First-principles data

Calculations on the neutral aluminum vacancy in AlIr (#166) (32-atom cell, Al-rich) with PET-MAD-S 1.6 (machine-learned potential) yield a formation energy of 2.7 eV.
Calculations on a two-dimensional crystal of Mo2WTe6 with MACE-MPA-0+D3(BJ) (machine-learned potential) yield an enthalpy of formation of -0.1 eV/atom.
With PET-MAD-S 1.6 (machine-learned potential), we obtain for Sb4As2PNF2 (Cm) an enthalpy of formation of -0.4 eV/atom.
With r²SCAN, we obtain for ordered FeTe0.5S1.5 (#6) (remark: doubtful) an electron effective mass of 1.01 m_0.
Calculations on a (10-11)-oriented Sn4As3 surface (#166) (10.6 Å film) with PBEsol yield a DOS within ~0.2 eV of EF of 0.411 states/eV per atom.
With PBE, we obtain for a (11-20)-oriented layered LiMoO2 surface (#166) (6.9 Å film) (remark: doubtful) a DOS within ~0.2 eV of EF of 0.162 states/eV per atom.
With PBEsol, we obtain for antimony-site tellurium in wurtzite InSb (25% Te) a theoretical energy of the lowest unoccupied state relative to the highest occupied state of 0.000 eV.
Calculations on a thin film exposing the (100) face of Cu2Sb (about 8 Å thick, with Ag for the outermost Cu) with LDA yield a vacuum work function of 4.8 eV.
With PBEsol, we obtain for KNaBaSnO4 (P-1) an alloy formation enthalpy from the C2/m parent compounds K2BaSnO4 and Na2BaSnO4 of 14.27 meV atom⁻¹.
Calculations on nitrogen-site silicon (site 2 of 3) in ordered Sc0.75In0.25N (#123) (under -2.4% of biaxial strain in the (001) plane, 1 in 16) with TPSS (remark: doubtful) yield a net μ_spin per cell of 0.183 μ_B and a largest single-site spin moment (m_max) of 0.045 μ_B.
Calculations on a neutral Al-on-Pt antisite (site 4 of 4) in Pt10GaAlP2 (Pmmm) (28-atom cell, from the pure elements) with PBE (remark: doubtful: it includes the strain energy of another functional's geometry) yield a formation energy of 0.1 eV.
With HSE06@PBE, we obtain for a (001)-oriented Li4NH surface (#88) (7.4 Å film) a theoretical energy gap of 1.9 eV.
With r2SCAN+D3(BJ), we obtain for a thin film exposing the (0001) face of K (about 8 Å thick) a vacuum work function of 2.5 eV.
With PBE, we obtain for a thin film exposing the (001) face of Ti (about 12 Å thick, with Fe for the outermost Ti) a DOS within ~0.2 eV of EF of 1.747 states/eV per atom, a spin polarization P close to the Fermi level of -50.81 % and a largest single-site spin moment (m_max) of 2.421 μ_B.
With LDA, we obtain for TeMoO6 (#123) (remark: doubtful) an enthalpy of formation of -1.7 eV/atom.
Calculations on Ir substituting for Pt in MnPtPd2Ni4 (P4mm) (1 in 4) with r²SCAN yield a lattice parameter a of 3.729 Å, a unit cell dimension c of 7.343 Å, an average bond length at the dopant site (12 nearest neighbors) of 2.617 Å and a ΔV/V (per-atom volumes) of -0.193 %.